Calculations on PdCaF6 (space group R-3m, #166) with r²SCAN yield a mean electron effective mass of 1.80 m_e.
Calculations on OsK2Br2Cl4 (space group C2/m, #12) with r²SCAN+rVV10 yield a mean electron effective mass of 7.40 m_e.
Calculations on Bi3Ni3VMg2 (space group Cc, #9) with r²SCAN yield a mean electron effective mass of 3.20 m_e.
Calculations on Li2NiC2O6 (space group P21/c, #14) with r²SCAN+U yield a mean electron effective mass of 24.00 m_e.
With r²SCAN+rVV10, we obtain for SnLiCsAs2 (space group C2/m, #12) a mean electron effective mass of 0.18 m_e.
With r²SCAN+rVV10, we obtain for NaHAt (space group P-1, #2) a mean electron effective mass of 0.55 m_e.
Calculations on ScAg2YS4 (space group P2/m, #10) with r²SCAN yield a mean electron effective mass of 1.40 m_e.
With r²SCAN, we obtain for MgFr2F4 (space group I4/mmm, #139) a mean electron effective mass of 0.38 m_e.
With r²SCAN+U, we obtain for RuFeBa4O8 (space group Cmmm, #65) a mean electron effective mass of 3.20 m_e.
With r²SCAN+rVV10, we obtain for PaSeSBr (space group P3m1, #156) a mean electron effective mass of 11.00 m_e.
Calculations on Mn3Zn2MgO8 (space group P1, #1) with r²SCAN+U yield a mean electron effective mass of 3.40 m_e.
With r²SCAN+rVV10, we obtain for C5H16ClN2O4PPd (space group P-1) a mean electron effective mass of 5.70 m_e.
With r²SCAN+rVV10, we obtain for yttrium sesquichloride (Y2Cl3) (space group C2/m, #12) a mean electron effective mass of 1.60 m_e.
With r²SCAN+rVV10, we obtain for CsAs2Se4 (space group P-1, #2) a mean electron effective mass of 0.79 m_e.
With r²SCAN, we obtain for Mo2Cs3O8H (space group C2/m, #12) a mean electron effective mass of 4.10 m_e.
With r²SCAN+rVV10, we obtain for C12H6N4O2S2 (space group P21/c, #14) a mean electron effective mass of 5.50 m_e.
With r²SCAN, we obtain for Al5Ga4Cs3 (space group I-4m2, #119) a mean electron effective mass of 0.40 m_e.
Calculations on Ga2PbBr8 (space group C2/m, #12) with r²SCAN+rVV10 yield a mean electron effective mass of 0.82 m_e.
With r²SCAN+rVV10, we obtain for ScHgKCl6 (space group P-31c, #163) a mean electron effective mass of 1.60 m_e.
With r²SCAN+U, we obtain for SrYCr2O8 (space group F222) a mean electron effective mass of 3.30 m_e.
With r²SCAN, we obtain for InMgF5 (space group C2/c, #15) a mean electron effective mass of 0.59 m_e.
Calculations on Ni(CH3O2N2)2·2H2O (space group C2/c, #15) with r²SCAN+U+rVV10 yield a mean electron effective mass of 32.00 m_e.
With r²SCAN+rVV10, we obtain for (CH3NH3)2KRuBr6 (space group P-3m1) a mean electron effective mass of 4.40 m_e.
With r²SCAN+rVV10, we obtain for Rb3Sc2PuSe6 (space group C2/m) a mean electron effective mass of 11.00 m_e.
Calculations on InAgP2Se6 (space group P-31c, #163) with r²SCAN+rVV10 yield a mean electron effective mass of 0.22 m_e.
Calculations on ZrNiBi2O6 (space group P21/c, #14) with r²SCAN+U yield a mean electron effective mass of 0.98 m_e.
Calculations on Pb2TlKBr6 (space group R3, #146) with r²SCAN+rVV10 yield a mean electron effective mass of 0.91 m_e.
Calculations on K3NaN2O6 (space group P-3m1, #164) with r²SCAN yield a mean electron effective mass of 9.40 m_e.
Calculations on Al2FeSe3S (space group P1, #1) with r²SCAN yield a mean electron effective mass of 6.10 m_e.
With r²SCAN, we obtain for TiO2 (space group C2/m) a mean electron effective mass of 2.00 m_e. In experiments on TiO2 (anatase, I41/amd), the electron mass is 1 m_e (smallest effective mass, slightly oxygen-deficient).
Calculations on OsNa3Cl8 (space group C222, #21) with r²SCAN+rVV10 yield a mean electron effective mass of 10.00 m_e.
Calculations on AgBaAsTe3 (space group P21/m, #11) with r²SCAN+rVV10 yield a mean electron effective mass of 0.28 m_e.